Simulation summary

* Zr-Ti-Bi compound ZrTiBi (I4/mmm): PBE density 8.76 g/cm³, energy above competing phases -15 meV/atom, cohesive energy 4.95 eV/atom, states at Fermi level 0.64 per eV per atom
* calcium tin sulfide (Ca<sub>2</sub>SnS<sub>4</sub>) (Pnma): r²SCAN volume 26.8 Å³/atom